[HSE06+D3] Mg2TiSnAs4 [I-42m]: formation energy = -0.36 eV atom⁻¹
[r²SCAN+rVV10] strontium tin arsenide SrSnAs [No. 129]: formation energy = -0.91 eV atom⁻¹
[r2SCAN] lithium nickel gallium oxide LiNi8Ga3O16 [No. 6]: formation energy = -1.44 eV atom⁻¹
[r²SCAN+rVV10] aluminum vanadium selenide AlV2Se4 [No. 11]: formation energy = -1.00 eV atom⁻¹
[r2SCAN] zirconium gold carbide Zr6Au3C4 [No. 166]: formation energy = -0.85 eV atom⁻¹
[r2SCAN] gallium tin sulfide Ga4SnS7 [No. 7]: formation energy = -0.78 eV atom⁻¹
[r²SCAN+rVV10] NaCr4Tc(CO)20(C2HNF2)3(CN)F2 [No. 1]: formation energy = -0.72 eV atom⁻¹
[r2SCAN] TiNbInB3 [P-3m1]: formation energy = -0.77 eV atom⁻¹
[r2SCAN] NiSi2 [Fm-3m]: formation energy = -0.35 eV atom⁻¹; vs experiment: formation enthalpy = -87.7 kJ/mol
[r²SCAN+rVV10] SrHg2In intermetallic [No. 63]: formation energy = -0.49 eV atom⁻¹
[r2SCAN] Be12GeSi8B3C9N3 [No. 185]: formation energy = -0.24 eV atom⁻¹
[r2SCAN] magnesium titanium selenide Mg2Ti3Se8 [No. 198]: formation energy = -1.29 eV atom⁻¹
[r²SCAN+rVV10] potassium mercury telluride K2HgTe [No. 225]: formation energy = -0.91 eV atom⁻¹
[r2SCAN] MgMoN2 [P63/mmc]: formation energy = -1.08 eV atom⁻¹
[r²SCAN+rVV10] LiIn2Al2As3Te2 [I-4m2]: formation energy = -0.58 eV atom⁻¹
[r2SCAN] CoMn7O8 [F-43m]: formation energy = -1.81 eV atom⁻¹